First-principles data

CdI2, two-dimensional crystal, two layers, turned 180°, I over I; PBE; CBM depth below vacuum: 3.93 eV
O4SnTi (Cmmm), 1 + 1 superlattice; MACE-MPA-0 (machine-learned potential); V/N: 11.6 Å³/atom
PtO2, sheet, two layers, parallel, O over a deeper O; MACE-MPA-0+D3(BJ) (machine-learned potential); interlayer binding energy of the bilayer: 0.630 J/m^2
AgCl2Na (P4/mmm), 1 + 1 superlattice; r2SCAN; mh* (harmonic average over directions): 0.685 m0